First-principles data

low-density amorphous InGaZnO4 (5.24 g/cm³), O atom (neighbours Ga at 2.02 Å (which has 5 O), Ga at 2.08 Å (4 O), In at 2.14 Å (4 O), In at 2.24 Å (5 O)), quenched structure 3, no defects, broadening of 1 eV, energy axis shifted so the ZnO peak matches experiment
functional: LAK with a full core hole on r²SCAN geometries
remark: not checked against measurements; a learned potential made the glass
peak cross-section of the O K-edge absorption (1st of 4 peaks): 1.27 Mb
peak cross-section of the O K-edge absorption (2nd of 4 peaks): 0.68 Mb
peak cross-section of the O K-edge absorption (3rd of 4 peaks): 0.49 Mb
peak cross-section of the O K-edge absorption (4th of 4 peaks): 0.36 Mb

α-cristobalite SiO2(101) with 4.9 single silanols per nm², reaction O-SiMe3* + SiH2Cl2 → O-SiH2Cl* + SiMe3Cl (inhibitor's displacement; following O-H* + SiMe3(NMe2) → O-SiMe3* + HNMe2; the grafted Si is bonded to one O of the surface), 1.63 nm² cell
functional: HSE06-D3(BJ)//r²SCAN+rVV10
remark: not checked against measurements; other bonds change too
reverse barrier (from the adsorbed products): 2.10 eV